First-principles data

Formula; Case; Functional; Remark; Result
the gas-phase reaction TaCl5(AsH3) → TaCl5 + AsH3; -; a collision-limit estimate on r²SCAN-D4//PBE0-D3(BJ); not checked against measurements; log10 of an upper bound on the high-pressure rate constant in s⁻¹ (200 °C) 13.0
the gas-phase reaction Co(triaz)2 → Co(triaz) + triaz; triaz: 1,3-diisopropyltriazenido; a collision-limit estimate on ωB97M(2)//PBE0-D3(BJ); "not checked against measurements; a ground state's spin is unsure"; "log10 of an upper bound on the high-pressure rate constant in s⁻¹ (200 °C) -20.9; log10 of an upper bound on the high-pressure rate constant in s⁻¹ (300 °C) -13.7; log10 of an upper bound on the high-pressure rate constant in s⁻¹ (400 °C) -8.6"
gas-phase reaction AlMeCl2(py) → AlMeCl2 + pyridine; py: pyridine; a collision-limit estimate on ωB97M(2)//PBE0-D3(BJ); not checked against measurements; "log10 of an upper bound on the high-pressure rate constant in s⁻¹ (200 °C) 2.8; log10 of an upper bound on the high-pressure rate constant in s⁻¹ (300 °C) 5.6; log10 of an upper bound on the high-pressure rate constant in s⁻¹ (400 °C) 7.6"
gas-phase reaction [ZnCl(OMe)]2 → 2 ZnCl(OMe); -; a collision-limit estimate on ωB97M(2)//PBE0-D3(BJ); not checked against measurements; "log10 of an upper bound on the high-pressure rate constant in s⁻¹ (200 °C) -2.3; log10 of an upper bound on the high-pressure rate constant in s⁻¹ (300 °C) 1.5"
gas-phase reaction W(PF3)5 → W(PF3)4 + PF3; -; a collision-limit estimate on ωB97M(2)//PBE0-D3(BJ); not checked against measurements; "log10 of an upper bound on the high-pressure rate constant in s⁻¹ (200 °C) -2.8; log10 of an upper bound on the high-pressure rate constant in s⁻¹ (300 °C) 1.0; log10 of an upper bound on the high-pressure rate constant in s⁻¹ (400 °C) 3.6"
gas-phase reaction MoO2(Me-amd)2 → MoO2(Me-amd) + Me-amd; Me-amd: N,N'-dimethylacetamidinato; a collision-limit estimate on CCSD(T)//PBE0-D3(BJ); "not checked against measurements; the program warned about an electronic state"; "log10 of an upper bound on the high-pressure rate constant in s⁻¹ (200 °C) -11.5; log10 of an upper bound on the high-pressure rate constant in s⁻¹ (300 °C) -5.9; log10 of an upper bound on the high-pressure rate constant in s⁻¹ (400 °C) -1.9"
gas-phase reaction CoCp2 → CoCp + Cp; -; a collision-limit estimate on CCSD(T)//PBE0-D3(BJ); "not checked against measurements; a ground state's spin is unsure; a large T1 diagnostic; the program warned about an electronic state"; "log10 of an upper bound on the high-pressure rate constant in s⁻¹ (200 °C) -25.4; log10 of an upper bound on the high-pressure rate constant in s⁻¹ (300 °C) -17.5; log10 of an upper bound on the high-pressure rate constant in s⁻¹ (400 °C) -11.9"
gas-phase reaction RhCl2 → RhCl + Cl; -; a collision-limit estimate on CCSD(T)//PBE0-D3(BJ); "not checked against measurements; spin-orbit coupling is treated only roughly; the program warned about an electronic state"; "log10 of an upper bound on the high-pressure rate constant in s⁻¹ (200 °C) -17.4; log10 of an upper bound on the high-pressure rate constant in s⁻¹ (300 °C) -11.5; log10 of an upper bound on the high-pressure rate constant in s⁻¹ (400 °C) -7.3"
the gas-phase reaction LaCp2Ph → LaCp2 + Ph; -; a collision-limit estimate on ωB97M(2)//PBE0-D3(BJ); not checked against measurements; "log10 of an upper bound on the high-pressure rate constant in s⁻¹ (200 °C) -17.1; log10 of an upper bound on the high-pressure rate constant in s⁻¹ (300 °C) -10.7; log10 of an upper bound on the high-pressure rate constant in s⁻¹ (400 °C) -6.1"